Calculated properties

PBEsol run on Ag2SiSe3 (P21/c), (010) surface, 3.4 Å film finished: surface energy = 0.3 J/m2
mBEEF run on ZrPdSi (Pnma), Ge substituting for Si, 1 in 8 (remark: doubtful: it includes the strain energy of another functional's geometry) finished: ΔE_sub = 0.1 eV
EAM (force field) run on WPtNi2 (I-4m2) (remark: without LO-TO splitting) finished: ω_max(Γ) = 255 cm⁻¹
HSE06 run on AuTa₂ (Fmmm), (010)-oriented surface, t_film = 10.6 Å (remark: doubtful: it includes the strain energy of another functional's geometry) finished: surface energy = 2.3 J/m2
MS-B86bl run on Zn₂AgMg₄Sr (R3̄m), Au-on-Ag substitution (Au_Ag), 1 in every 4 substituted (remark: doubtful: it includes the strain energy of another functional's geometry) finished: ΔE_sub = -1.0 eV
GFN1-xTB (tight binding) run on NbS (P3̄m1), Na-on-Nb substitution (Na_Nb), 1 in every 18 substituted finished: N(E) within ~0.4 eV of E_F = 1.408 states/eV per atom
r²SCAN run on HfZr2Rh3 (Immm), (001) surface, 14.9 Å film finished: N(E) within ~0.2 eV of E_F = 0.475 states/eV per atom
rev-vdW-DF2 run on W₄VSi₁₀ (Fmmm) finished: N(E) within ~0.4 eV of E_F = 0.226 states/eV per atom
HSE06 run on SnInCu₂ (Pmmn) finished: calculated E_gap = 0.0 eV
r2SCAN+rVV10 run on 2H-NbSe₂ (P6₃/mmc), Ti-on-Nb substitution (Ti_Nb), 1 in every 8 substituted (remark: doubtful: the cells may be in different spin or electronic states, so their differences needn't come from the stated change) finished: unit-cell parameter a = 3.477 Å, ΔV_atom/V_atom = 0.829 %
HISS+SOC run on ThCaI₆ (C2/m), atomically thin sheet, 2 ML finished: calculated smallest valence-to-conduction band gap at the same k-point = 3.801 eV
DD-RSH-CAM run on CuYO₃ (Pnma), neutral native O interstitial (Oᵢ), supercell of 40 atoms finished: net spin magnetization integrated over the cell = 2 μ_B
BEEF-vdW run on MnInF₃ (Ama2) (remark: not the ground state) finished: largest local spin magnetic moment μ_spin = 4.551 μ_B
HSE06 run on Cu₂Y₃Mg₄ (C2/m) finished: calculated E_gap = 0.0 eV
TASK run on PbK₂SeTe (P2₁/m) finished: hole conductivity effective mass (directional harmonic mean) = 0.888 m_e
HSE06 run on SnInNi (F4̄3m) finished: calculated E_gap = 0.0 eV
RS-DDH run on Zn₈S₃Se₄Te (Pm) finished: calculated largest energy gap near the Fermi level = 2.002 eV, calculated HOMO-LUMO gap = 2.002 eV
LDA run on AlCuPt (F4̄3m), (110)-oriented surface, t_film = 10.2 Å finished: N(E) within ~0.2 eV of E_F = 0.356 states/eV per atom
EV93 run on GaAuSe₂ (P4₂/m) finished: average electron effective mass = 0.91 m_e
r2SCAN+rVV10 run on MnCs₂Br₆ (Fm3̄m), (111)-oriented surface, t_film = 12.2 Å finished: largest local spin magnetic moment μ_spin = 3.272 μ_B
r²SCAN run on TaSnTiS₆ (Cm), neutral S vacancy (V_S) (next to 2 Sn and 1 Ti), supercell of 27 atoms finished: N(E) within ~0.4 eV of E_F = 0.273 states/eV per atom
HSE06 run on RbMg4Sb3 (R-3m), neutral Sb vacancy (4-fold site), 32-atom cell, from the pure elements (remark: doubtful: it includes the strain energy of another functional's geometry) finished: defect formation enthalpy ΔH_f = 3.0 eV
PET-OMat-S (machine-learned potential) run on EuFCl (P4/nmm), (100)-oriented surface, t_film = 8.0 Å finished: surface energy = 0.4 J/m2
LDA run on NiCu2Al2, (0001) film, about 10 Å thick (on the ordered crystal's own axes), with Mg for the outermost Al finished: calculated E_gap = 0.0 eV